Al₃AsSb₂ (#44) by PET-OMat-S (machine-learned potential) -> compression modulus 54 GPa
Mg₃TiIr₄ (#123) by DFT-r2SCAN -> ρab (phonon-limited, 300 K) 5.074 uOhm cm, ρc (phonon-limited, 300 K) 4.494 uOhm cm, electron-phonon interaction constant lambda 0.169, mean free path of electrons at 300 K 24.14 nm
ordered Hf₀.₂₅Ti₀.₇₅C (#65), cell parameters taken from NbTi₃C₄ by DFT-r2SCAN -> mean distance to the closest neighbouring atom 2.165 angstrom, mean distance d_avg of the 6 nearest atoms from the Hf site 2.224 angstrom
La₂RhGa (#38) by DFT-HSE06 -> computed VBM–CBM gap 0.00 eV
AuAlSiSe4 (I-4) by DFT-HSE06 -> computed min. direct gap 2.559 eV, hole effective mass (harmonic mean over directions) 0.938 m₀
VSi (#62) by r2SCAN-L -> heat of formation -0.33 eV atom⁻¹
V₅Si (#65) by PET-OMat-S (machine-learned potential) -> volume per atom 13.2 Å^3/atom
Sr₂AuBiO₆ (#12), (010) plane strained biaxially by +0.8% by DFT-HSE06 -> computed VBM–CBM gap 2.92 eV
SmBi2O4Br (P4/mmm) by DFT-PBEsol -> heat of formation -1.93 eV atom⁻¹
In₃GaP₃As (#8), (001) plane strained biaxially by +2.4% by DFT-PBEsol -> volume per atom 25.3 Å^3/atom
ilmenite-type CaPbO₃ by SevenNet-0 (machine-learned potential) -> volume per atom 15.0 Å^3/atom
ordered Hg₀.₅Zn₀.₅S (#33) by PET-MAD-S 1.6 (machine-learned potential) -> volume per atom 22.6 Å^3/atom
ordered AlSe₀.₅S₀.₅ (#160) by PET-OMAD-S (machine-learned potential) -> lowest optical phonon frequency at Γ (imaginary shown as negative) 67.64 cm-1
NaLaSeS (C2/m) by mBEEF -> volume per atom 26.8 Å^3/atom
LaZnGa (Ima2), on the lattice of LaZnAl by DFT-HSE06 -> density of states within about 0.2 eV of the Fermi energy 0.330 states/eV per atom
NiZnTe (F-43m) by DFT-r2SCAN -> heat of formation -0.19 eV atom⁻¹
MgZn₃S₂Te₂ (#160) by DFT-PBEsol -> conduction-band effective mass 0.13 m₀
AlGaS₅ (#82) by DFT-PBEsol (remark: without LO-TO splitting) -> highest Γ-point phonon frequency 466 cm-1
SnGe₅Se₅Te (#156), under an applied pressure of 0.5 GPa by PET-OMAD-S (machine-learned potential) (remark: without LO-TO splitting) -> highest Γ-point phonon frequency 193 cm-1
PbLaAuSeTe₂ (#63) by DFT-HSE06 (remark: without LO-TO splitting) -> highest Γ-point phonon frequency 153 cm-1
Sr₂BiCl (#166) by PET-OMat-S (machine-learned potential) -> volume per atom 36.6 Å^3/atom
L12 MnNi3 (Pm-3m), +2% uniaxial strain along [001], other dimensions held by HISS (remark: doubtful: the run may have ended in a false, metastable or unconverged electronic or spin state) -> net magnetization 1.50 μB per atom; vs experimental value: unstrained MnNi3 (Cu3Au type (L1_2), Pm-3m): saturation moment per atom 1.02 μB
AsN (#12) by HSE06+D3(BJ) -> computed VBM–CBM gap 2.28 eV
Ti₂Ru₃RhAl₂ (#119) by PET-MAD-S 1.6 (machine-learned potential) -> compression modulus 188 GPa
NiMo3Se8 (R-3) by DFT-HSE06 (remark: doubtful) -> net magnetization 0.33 μB per atom
NaAlAsH (#186), under an applied pressure of 3 GPa by DFT-HSE06 -> lowest optical phonon frequency at Γ (imaginary shown as negative) 68.72 cm-1
BiSO (I4/mmm) by DFT (LDA) (remark: doubtful: it includes the strain energy of another functional's geometry) -> heat of formation -1.01 eV atom⁻¹
Ba2MnH7 (Cm) by DFT-r2SCAN -> computed VBM–CBM gap 1.15 eV
rhombohedral Ca₃SiO₅ by PET-OMAD-S+D3(BJ) (machine-learned potential) (remark: without LO-TO splitting) -> highest Γ-point phonon frequency 958 cm-1
BaSiF₆ (#225), (001) plane strained biaxially by +3% by PET-MAD-S 1.6 (machine-learned potential) -> E_strain 12.27 meV atom⁻¹, mean biaxial stress (tension positive) 2.955 GPa
stannite-type Cu₂ZnSnS₄ by HISS -> computed VBM–CBM gap 1.65 eV
NbOFBr₂ (#5) by PBEsol+DMFT -> computed VBM–CBM gap 2.42 eV